Within DFT (r2SCAN), a (110)-oriented surface of ZnPt₂Si₂ [C2/m, No. 12] (12.4 Å thick layer) (remark: doubtful: the cells may differ in a second way, such as a distortion that only some of them made, so their differences needn't come from the stated change) is found to have a WF of 4.84 eV.
The (110) surface of PuRu [Pm-3m] (14.1 Å film) was studied in DFT (r2SCAN) (remark: doubtful), where its WF equals 3.13 eV.